Relaxed structures from a DFT study of Zn on Al's site at the Al core of the 90° Shockley partial in AlAs (F-43m)

They can include metastable forms and reference structures, such as a clean host or a free molecule. Learned potentials proposed many of the starting structures, and made any amorphous part.

The defect in the dipole's cell (Al287As288Zn, net moment 1 μB), relaxed in r2SCAN:
576
Lattice="19.6482 -19.728 0.0167 22.0094 19.728 -0.0284 0 0 16.0645" pbc="T T T"
As 15.684 -13.563 0.016
Al 18.007 -12.737 0.015
As 10.993 -10.279 0.026
As 17.979 -10.272 0.011
Al 20.3 -9.451 0.008
As 20.336 -6.989 0.009
As 27.209 -7.017 0
Al 22.656 -6.162 0.003
Al 29.516 -6.236 0.019
Al 8.614 -6.149 0.017
Al 15.713 -6.147 0.002
As 29.553 -3.791 0.004
As 36.256 -3.755 0.017
As 8.53 -3.69 0.018
As 22.784 -3.698 -0.001
Al 3.831 -2.873 0.011
Al 18.202 -2.866 0.001
As 3.52 -0.414 0.021
As 35.478 2.825 0.016
As 7.662 2.902 -0.001
As 21.191 2.875 -0.005
As 14.416 3.03 0.002
Al 23.524 3.709 -0.009
Al 37.796 3.698 -0.004
Al 16.698 3.771 0.011
As 30.657 6.104 0.034
As 16.762 6.212 0.014
As 23.636 6.168 -0.002
Al 12.175 7.013 -0.004
Al 19.058 7.014 0.005
Al 25.969 6.979 0.002
Al 32.996 6.956 0.012
As 12.161 9.445 -0.005
As 26.002 9.445 0
As 19.072 9.466 0.008
Al 14.464 10.243 0.03
Al 21.373 10.289 -0.002
Al 28.33 10.264 0.011
As 21.33 12.749 -0.005
As 28.302 12.733 -0.004
Al 16.71 13.526 0.007
Al 23.637 13.568 -0.01
As 23.528 16.03 -0.023
Al 18.871 16.845 -0.013
Al 8.003 0.45 0.072
Al 30.647 3.616 0.085
As 14.427 12.685 0.068
Al 31.846 -3.005 0.174
Al 13.97 0.636 0.282
As 32.234 -0.635 0.535
Al 11.674 0.62 1.46
As 12.273 -3.599 1.886
As 34.759 -0.514 1.934
Al 24.362 0.423 1.929
As 16.99 -16.848 2.019
Al 19.298 -16.02 2.017
As 19.182 -13.561 2.016
As 26.074 -13.516 1.995
Al 14.48 -12.769 2.026
Al 21.491 -12.738 2.013
As 14.477 -10.283 2.018
As 21.453 -10.28 2.013
As 28.34 -10.255 2.005
Al 23.758 -9.452 2.01
Al 30.659 -9.503 2.015
Al 9.832 -9.415 2.036
Al 16.812 -9.449 2.021
As 30.647 -7.075 2.013
As 16.852 -6.977 2.024
As 23.782 -6.995 2.01
As 9.846 -6.92 2.024
Al 19.19 -6.158 2.017
Al 26.09 -6.185 2.006
Al 12.198 -6.081 1.966
As 5.041 -3.678 2.028
As 19.321 -3.694 2.021
As 26.178 -3.725 2
Al 21.663 -2.86 2.004
Al 28.485 -2.935 2.004
Al 35.147 -2.915 2.04
Al 14.709 -2.82 1.997
As 28.792 -0.476 1.955
As 22.003 -0.409 1.984
Al 4.658 0.427 2.045
Al 17.544 0.413 2.038
Al 39.35 0.424 1.971
As 4.239 2.871 1.999
As 17.774 2.873 2.015
As 24.693 2.873 1.989
As 10.984 2.952 1.958
Al 34.216 3.556 2.033
Al 20.076 3.709 2.012
Al 27.066 3.668 1.995
Al 6.494 3.768 1.976
Al 13.251 3.813 1.99
As 27.144 6.141 2.005
As 34.156 6.065 2.011
As 13.307 6.246 2.017
As 20.183 6.169 2.012
Al 29.493 6.947 2.045
Al 8.717 7.04 1.977
Al 15.614 7.006 2.021
Al 22.492 7 2.008
As 15.617 9.447 2.032
As 29.518 9.436 2.019
As 22.525 9.462 2.008
Al 17.912 10.271 2.015
Al 24.843 10.285 2.007
As 17.868 12.723 2.014
As 24.814 12.751 2.002
Al 20.159 13.558 2.003
Al 27.135 13.583 2.005
As 20.044 16.014 1.99
Al 22.331 16.85 1.983
As 22.035 19.308 1.959
Al 32.932 -6.255 2.11
Al 7.364 -2.802 2.052
As 15.272 -0.423 2.075
As 31.776 2.757 2.133
As 32.894 -3.823 2.208
As 7.029 -0.348 2.153
Al 31.065 0.377 2.38
As 11.828 -0.402 3.731
Al 11.206 -2.771 3.943
Al 27.673 0.411 3.906
Al 35.882 0.403 3.9
As 20.449 -16.853 4.027
Al 22.744 -16.021 4.025
As 15.692 -13.561 4.028
As 22.635 -13.566 4.022
Al 18.014 -12.737 4.024
Al 24.929 -12.734 4.016
As 10.995 -10.288 4.036
As 17.984 -10.274 4.024
As 24.887 -10.285 4.018
Al 20.304 -9.453 4.021
Al 27.187 -9.478 4.013
Al 13.319 -9.413 4.021
As 20.338 -6.992 4.022
As 27.184 -7.043 4.015
As 13.341 -6.923 4.005
Al 29.501 -6.326 4.017
Al 22.655 -6.163 4.018
Al 15.697 -6.126 4.034
Al 8.687 -6.021 4.031
As 29.494 -3.911 3.993
As 36.29 -3.754 4.039
As 15.8 -3.658 4.048
As 22.774 -3.703 4.014
As 8.72 -3.5 4.031
Al 3.793 -2.88 4.021
Al 18.182 -2.851 4.03
Al 25.092 -2.88 4.006
As 3.45 -0.426 3.994
As 25.368 -0.423 3.986
As 38.243 -0.416 3.979
Al 1.131 0.421 3.993
Al 20.909 0.423 4.03
As 28.212 2.833 4.028
As 14.337 2.868 3.977
As 21.211 2.876 4.015
As 35.488 2.851 4.026
As 7.577 3.017 3.997
Al 16.634 3.695 4.014
Al 23.541 3.708 4.002
Al 37.81 3.703 3.998
Al 9.873 3.81 3.97
As 9.865 6.25 3.972
As 16.728 6.154 4.024
As 23.652 6.173 4.01
Al 32.997 6.946 4.019
Al 12.165 7.033 4.016
Al 19.031 6.98 4.017
Al 25.983 6.994 4.009
As 19.056 9.437 4.018
As 12.156 9.466 4.019
As 26.026 9.468 4.01
Al 14.468 10.233 4.042
Al 21.358 10.271 4.015
Al 28.357 10.308 4.018
As 21.317 12.73 4.01
As 28.364 12.798 4.006
Al 16.724 13.525 4.03
Al 23.622 13.554 4.006
As 23.502 16.012 3.995
Al 18.896 16.855 4
As 18.568 -0.409 4.09
Al 14.116 0.396 4.062
Al 30.635 3.602 4.128
As 30.654 6.092 4.074
As 14.448 12.668 4.073
Al 31.714 -3.034 4.219
Al 8.065 0.618 4.24
As 31.207 -0.617 4.742
Al 10.375 0.615 5.383
As 28.893 -0.615 5.763
As 34.87 -0.465 5.931
As 10.991 2.945 5.944
As 16.978 -16.848 6.042
Al 19.29 -16.02 6.038
As 19.176 -13.56 6.037
As 26.07 -13.518 6.038
Al 14.52 -12.726 6.036
Al 21.486 -12.74 6.033
As 14.495 -10.254 6.028
As 21.448 -10.281 6.033
As 28.341 -10.259 6.02
Al 23.754 -9.456 6.027
Al 30.653 -9.486 6.042
Al 9.832 -9.418 6.04
Al 16.828 -9.44 6.032
As 30.646 -7.051 6.046
As 16.865 -6.977 6.031
As 23.775 -7.003 6.028
As 9.844 -6.924 6.034
Al 19.199 -6.159 6.031
Al 26.085 -6.206 6.026
Al 12.19 -6.072 6.03
As 26.159 -3.756 6.019
As 5.01 -3.712 6.019
As 19.328 -3.7 6.031
As 12.249 -3.582 6.035
Al 28.473 -3.031 5.99
Al 21.666 -2.865 6.026
Al 35.143 -2.929 6.032
Al 7.32 -2.822 6.012
As 6.744 -0.42 6.042
As 22.003 -0.416 6.042
Al 4.476 0.417 6.035
Al 24.323 0.44 6.01
Al 39.365 0.428 5.98
As 4.223 2.876 6.021
As 17.749 2.867 6.027
As 24.674 2.886 6.021
Al 13.279 3.736 5.989
Al 20.064 3.697 6.02
Al 27.033 3.701 6.011
Al 34.299 3.688 6.048
Al 6.489 3.765 6.018
As 13.298 6.186 6.006
As 20.174 6.159 6.024
As 27.133 6.164 6.025
As 34.205 6.155 6.029
Al 8.718 7.029 5.983
Al 15.6 6.984 6.031
Al 22.487 6.988 6.018
As 15.611 9.43 6.047
As 22.519 9.45 6.021
As 29.513 9.452 6.031
Al 17.911 10.248 6.028
Al 24.837 10.269 6.018
As 17.876 12.697 6.026
As 24.801 12.732 6.012
Al 20.161 13.551 6.02
Al 27.12 13.558 6.007
As 20.048 16.01 6.01
Al 22.333 16.849 6.006
As 22.051 19.311 5.988
Al 32.949 -6.278 6.096
Al 14.662 -2.796 6.074
Al 17.376 0.421 6.088
Al 29.48 6.97 6.055
As 32.917 -3.841 6.163
As 14.995 -0.351 6.21
As 31.961 2.825 6.154
Al 32.633 0.442 6.431
As 10.216 -0.41 7.67
Al 10.841 -2.792 7.944
As 25.54 -0.415 7.947
Al 27.928 0.418 7.885
Al 35.976 0.391 7.914
Al 9.892 3.798 7.938
Al 22.743 -16.017 8.042
As 22.642 -13.559 8.043
Al 18.011 -12.734 8.047
Al 24.931 -12.704 8.036
As 17.981 -10.269 8.045
As 24.904 -10.255 8.038
Al 27.213 -9.45 8.03
Al 13.325 -9.43 8.039
Al 20.302 -9.449 8.042
As 13.362 -6.952 8.022
As 20.338 -6.986 8.043
As 27.231 -6.998 8.034
Al 22.658 -6.16 8.037
Al 29.542 -6.209 8.048
Al 8.613 -6.148 8.041
Al 15.713 -6.148 8.042
As 36.282 -3.789 8.029
As 8.524 -3.687 8.028
As 15.838 -3.689 8.045
As 22.786 -3.696 8.034
As 29.607 -3.745 8.036
Al 3.81 -2.887 8.034
Al 18.198 -2.868 8.045
Al 25.11 -2.862 8.018
As 38.289 -0.431 7.999
Al 7.938 0.419 7.97
Al 20.866 0.425 8.034
As 7.646 2.883 7.99
As 21.186 2.875 8.036
As 28.245 2.858 7.994
As 14.408 3.01 8.022
Al 23.52 3.711 8.027
Al 37.81 3.707 8.03
Al 16.691 3.761 8.035
As 9.86 6.232 7.983
As 16.754 6.203 8.041
As 23.633 6.169 8.033
Al 12.17 7 8.01
Al 19.052 7.006 8.035
Al 25.966 6.98 8.035
Al 32.995 6.962 8.036
As 12.159 9.435 8.019
As 26 9.445 8.032
As 19.066 9.457 8.04
Al 21.367 10.279 8.031
Al 28.329 10.264 8.039
As 21.323 12.737 8.03
As 28.3 12.731 8.022
Al 16.724 13.494 8.031
Al 23.629 13.554 8.023
As 23.513 16.014 8.016
Al 18.891 16.831 8.019
As 20.449 -16.853 8.05
As 15.687 -13.558 8.05
As 10.993 -10.275 8.054
As 3.435 -0.435 8.068
As 18.537 -0.422 8.064
Al 1.111 0.418 8.053
As 35.488 2.83 8.052
Al 30.647 3.624 8.108
As 30.656 6.109 8.062
Al 14.463 10.23 8.055
As 14.433 12.673 8.094
Al 31.929 -3.016 8.231
Al 13.956 0.615 8.292
As 32.488 -0.609 8.732
Al 11.616 0.641 9.374
As 34.772 -0.611 9.804
As 12.238 -3.561 9.918
As 28.825 -0.472 9.942
As 10.994 2.972 9.929
As 26.082 -13.538 10.031
Al 21.489 -12.735 10.049
As 21.454 -10.277 10.047
As 28.342 -10.277 10.034
Al 30.657 -9.516 10.04
Al 23.761 -9.449 10.046
As 30.643 -7.086 10.042
As 23.788 -6.993 10.042
As 9.844 -6.923 10.048
Al 26.097 -6.182 10.037
Al 12.187 -6.057 9.998
As 26.191 -3.721 10.026
Al 21.662 -2.861 10.038
Al 28.499 -2.932 10.032
Al 14.682 -2.822 10.034
As 6.955 -0.426 10.044
As 22.004 -0.411 10.026
Al 4.579 0.422 10.045
Al 24.36 0.427 9.965
Al 39.331 0.429 10.027
As 4.252 2.872 10.031
As 24.691 2.875 10.023
Al 6.518 3.746 9.974
Al 20.059 3.704 10.048
Al 27.063 3.672 10.027
Al 13.26 3.827 10.001
As 27.142 6.143 10.037
As 34.153 6.077 10.038
As 20.172 6.164 10.046
As 13.304 6.254 10.038
Al 8.728 7.014 9.998
Al 15.614 7.004 10.049
Al 22.484 6.993 10.043
As 29.516 9.439 10.049
As 22.518 9.455 10.042
Al 24.836 10.274 10.04
As 24.804 12.738 10.035
Al 20.158 13.55 10.04
Al 27.124 13.559 10.033
As 20.041 16.008 10.032
Al 22.328 16.846 10.023
As 22.011 19.303 10.03
As 16.991 -16.845 10.059
Al 19.3 -16.015 10.058
As 19.181 -13.558 10.054
Al 14.481 -12.765 10.058
As 14.477 -10.281 10.052
Al 9.832 -9.417 10.064
Al 16.812 -9.45 10.055
As 16.853 -6.979 10.061
Al 32.936 -6.305 10.144
Al 19.19 -6.161 10.052
As 5.017 -3.703 10.053
As 19.321 -3.698 10.059
Al 35.151 -3.041 10.054
Al 7.348 -2.886 10.069
Al 17.474 0.414 10.1
As 17.75 2.87 10.052
Al 34.204 3.577 10.055
Al 29.489 6.952 10.073
As 15.616 9.444 10.062
Al 17.912 10.264 10.05
As 17.867 12.717 10.054
As 15.171 -0.413 10.156
As 31.766 2.78 10.165
As 32.892 -3.873 10.269
Al 31.066 0.405 10.443
As 11.461 -0.314 11.734
Al 27.701 0.405 11.919
Al 24.935 -12.744 12.048
As 24.89 -10.295 12.05
Al 27.191 -9.492 12.044
As 27.182 -7.055 12.045
As 13.335 -6.913 12.032
Al 29.499 -6.338 12.05
Al 22.656 -6.164 12.048
As 29.484 -3.922 12.023
As 22.778 -3.705 12.041
As 8.7 -3.547 12.049
Al 25.096 -2.879 12.03
Al 11.148 -2.744 11.973
As 25.391 -0.424 12.004
As 38.121 -0.423 11.972
Al 1.138 0.42 12.046
Al 35.732 0.407 11.966
As 14.291 2.88 12.014
As 21.201 2.873 12.048
As 35.458 2.855 12.047
As 7.655 3.016 12.027
Al 16.605 3.689 12.049
Al 23.535 3.705 12.036
Al 37.799 3.695 12.03
Al 9.976 3.784 11.988
As 9.87 6.223 12.003
As 23.647 6.169 12.044
Al 12.168 7.03 12.046
Al 25.979 6.987 12.045
As 12.152 9.462 12.049
As 26.021 9.461 12.044
As 21.315 12.73 12.048
As 28.353 12.784 12.038
Al 23.622 13.552 12.041
As 23.504 16.013 12.032
Al 18.874 16.852 12.031
As 20.463 -16.854 12.062
Al 22.757 -16.02 12.058
As 15.681 -13.569 12.061
As 22.639 -13.568 12.056
Al 18.006 -12.742 12.059
As 10.993 -10.284 12.068
As 17.98 -10.28 12.057
Al 20.301 -9.457 12.054
Al 13.316 -9.407 12.052
As 20.34 -6.996 12.053
Al 8.678 -6.06 12.06
Al 15.694 -6.124 12.067
As 36.272 -3.758 12.096
As 15.789 -3.656 12.081
Al 3.8 -2.891 12.057
Al 18.173 -2.854 12.063
As 3.475 -0.43 12.051
As 18.543 -0.409 12.123
Al 13.899 0.422 12.083
Al 20.894 0.421 12.063
Al 7.693 0.627 12.058
As 28.213 2.831 12.055
As 30.649 6.107 12.104
As 16.717 6.151 12.057
Al 19.023 6.977 12.052
Al 32.995 6.95 12.054
As 19.052 9.436 12.056
Al 14.469 10.218 12.078
Al 21.355 10.269 12.05
Al 28.352 10.296 12.052
As 14.446 12.649 12.116
Al 16.718 13.515 12.07
Al 30.625 3.624 12.164
Al 31.7 -3.046 12.265
As 31.175 -0.627 12.734
As 28.881 -0.63 13.792
Zn 10.916 0.645 13.868
As 26.144 -3.764 14.045
Al 28.457 -3.048 14.023
Al 7.359 -2.874 14.042
As 34.788 -0.457 14.01
Al 24.343 0.434 14.032
Al 39.294 0.419 13.996
As 4.257 2.875 14.046
As 24.677 2.882 14.049
As 11.008 3.022 14.033
Al 27.036 3.692 14.046
Al 13.294 3.789 14.044
As 13.309 6.227 14.048
Al 8.734 7.014 14.023
As 24.808 12.738 14.046
Al 27.129 13.56 14.044
As 20.039 16.024 14.042
Al 22.329 16.856 14.038
As 22.013 19.314 14.011
As 16.969 -16.852 14.067
Al 19.286 -16.027 14.067
As 19.171 -13.567 14.068
As 26.086 -13.534 14.063
Al 14.514 -12.729 14.071
Al 21.482 -12.746 14.065
As 14.492 -10.256 14.055
As 21.444 -10.287 14.064
As 28.342 -10.274 14.052
Al 23.75 -9.462 14.055
Al 30.652 -9.495 14.077
Al 9.832 -9.423 14.077
Al 16.825 -9.443 14.064
As 30.636 -7.063 14.08
As 16.865 -6.98 14.059
As 23.769 -7.008 14.057
As 9.841 -6.928 14.07
Al 32.937 -6.287 14.132
Al 19.2 -6.162 14.06
Al 26.078 -6.214 14.054
Al 12.184 -6.064 14.055
As 5.027 -3.701 14.057
As 19.332 -3.704 14.056
As 12.227 -3.569 14.054
Al 21.67 -2.868 14.053
Al 35.102 -2.916 14.087
Al 14.64 -2.789 14.101
As 6.943 -0.413 14.087
As 22.02 -0.42 14.057
Al 4.578 0.425 14.052
Al 17.321 0.427 14.1
As 17.731 2.869 14.058
Al 20.053 3.695 14.05
Al 34.278 3.684 14.091
Al 6.523 3.75 14.082
As 20.171 6.159 14.057
As 27.135 6.157 14.058
As 34.2 6.153 14.061
Al 15.613 7.001 14.07
Al 22.486 6.988 14.051
Al 29.48 6.97 14.094
As 15.617 9.443 14.087
As 22.521 9.451 14.055
As 29.512 9.45 14.067
Al 17.913 10.263 14.065
Al 24.84 10.272 14.052
As 17.872 12.713 14.071
Al 20.158 13.563 14.053
As 32.889 -3.857 14.203
As 14.902 -0.33 14.204
As 31.939 2.841 14.173
Al 32.515 0.441 14.454
As 10.246 -0.455 15.886
Al 27.945 0.404 15.934
As 13.363 -6.956 16.043
Al 10.859 -2.829 16.01
As 18.548 -0.421 16.048
As 25.547 -0.421 15.979
As 38.247 -0.425 16.026
Al 20.877 0.424 16.041
Al 35.903 0.363 16.048
As 28.248 2.848 16.029
Al 9.911 3.822 16.038
As 9.864 6.252 16.041
As 20.456 -16.857 16.07
Al 22.75 -16.026 16.074
As 22.643 -13.567 16.068
Al 24.93 -12.71 16.061
As 24.896 -10.264 16.062
Al 27.203 -9.462 16.06
Al 13.325 -9.433 16.068
As 15.84 -3.686 16.059
Al 25.108 -2.865 16.051
Al 1.152 0.418 16.052
